First-principles data

r²SCAN run on orthorhombic LuCr4Si2 (No. 58), (210) slab finished: surface energy per unit area = 1.93 J m⁻²
r2SCANh run on triclinic Li27Mg6Mn5N22 (No. 1) finished: formation energy from the elements = -0.61 eV atom⁻¹
the learned potential PET-OMATPES, at its own relaxed structure and not DFT's run on Mn3Sn2 (P-6m2) finished: equilibrium volume predicted by a machine-learned interatomic potential = 19.48 Å^3/atom, formation energy from a machine learning potential at its own optimized geometries = -0.070 eV atom⁻¹, formation energy with respect to competing phases, with relaxations and energies from the same ML interatomic potential = 79 meV atom⁻¹
r²SCAN run on trigonal Zn2TiMoN4 (No. 156) finished: volume = 10.5 Å^3/atom
HSE06 run on Ag3NSeO3 (R3c) finished: theoretical energy gap = 2.04 eV
r²SCAN run on trigonal K5BaNb6O18 (No. 164), (01-13) slab finished: surface energy per unit area = 0.87 J m⁻²
HSE06 run on Y3Au2Ga9 (Immm) finished: theoretical energy gap = 0.00 eV
r2SCAN+rVV10 run on monoclinic BiInSe2 (No. 12), (111) slab finished: ionization potential = 4.80 eV
r2SCAN+rVV10 run on monoclinic Ta2S5 (No. 11) finished: density ρ = 6.34 g cm⁻³, energy above the lowest-energy combination of other phases = 29 meV atom⁻¹, cohesive energy E_c = 5.62 eV atom⁻¹, DOS at E_F = 0.16 per eV per atom
r²SCAN run on FeSi (P21/c), (102) surface finished: surface energy per unit area = 2.08 J m⁻²
r²SCAN run on rhombohedral BiGaO3 (No. 148) finished: magnetic moment per atom = 0.00 μB per atom
r²SCAN run on hexagonal Sn2Si (No. 193) finished: magnetic moment per atom = 0.00 μB per atom
r2SCAN+rVV10 run on LiInI4 (P21/c), (10-1) surface finished: surface energy per unit area = 0.17 J m⁻²
r2SCAN+U run on rhombohedral BaFe2TiO6 (No. 160) (remark: the magnetic order is undecided) finished: maximum atomic magnetic moment μ_max = 3.92 Bohr magnetons, μ_0M = 0.12 T, lowest energy among non-FM spin configurations, referenced to FM = -195 meV per magnetic atom
r2SCAN+rVV10 run on triclinic In2GeTe4 (No. 2) finished: volume = 33.0 Å^3/atom
r²SCAN run on rhombohedral VMo2MnB8 (No. 160) finished: density ρ = 6.32 g cm⁻³, energy above the lowest-energy combination of other phases = 16 meV atom⁻¹, cohesive energy E_c = 6.22 eV atom⁻¹, DOS at E_F = 0.28 per eV per atom